First-principles data

| Formula | Space group | System | Method | Remark | Result |
|---|---|---|---|---|---|
| Ag2Cu | P4/nmm | (101) surface, 8.2 Å film | r²SCAN | - | surface energy 1.15 J/m² |
| (10-11)-oriented hexagonal Cu6MgZn6 surface | No. 191 | 11.4 Å thick film | BEEF-vdW | doubtful: it includes the strain energy of another functional's geometry | surface energy 1.10 J/m² |
| GaAl5P3As3 | Pm | - | r²SCAN | - | lattice constant a 6.822 Å; lattice constant b 3.939 Å; lattice constant c 9.646 Å |
| monoclinic As5In6P | No. 8 | - | GFN1-xTB (tight binding) | - | bulk modulus 55 GPa |